Calculated properties

formula & symmetry & system & method & remark & A_iso(²⁹Si) [MHz] & ²⁹Si dipolar hyperfine coupling T (A∥ = a_iso + 2T) [MHz] \\
\hline
4H-carborundum & - & point defect Ir_Si, 4H polytype, charge -1, spin 1, on the hexagonal site of Si, about Cs symmetry, nucleus: Si with 4 C at 1.85 to 1.90 Å, 3.08 Å from the atom with the most spin, mean of 2 alike & DFT-HSE06 & the ground state is unsure; the isotropic part lacks core polarization & -10.6 & -0.48 \\
elemental silicon & - & point defect Be_Si, charge -1, spin 1/2, about Cs symmetry, nucleus: Si with 4 Si at 2.36 to 2.37 Å, 5.8 Å from the atom with the most spin & DFT-HSE06 & probably depends on the cell's size; the isotropic part lacks core polarization & -9.11 & -4.35 \\
zinc-blende SiGe & F-43m & interstitial W, an ordered alloy, charge +1, spin 1/2, about C3v symmetry, nucleus: Si with 4 Ge at 2.39 to 2.40 Å, 4.62 Å from the atom with the most spin, mean of 3 alike & r²SCAN on HSE06 geometries & sensitive to the k-mesh; the isotropic part lacks core polarization & -5.51 & -0.39 \\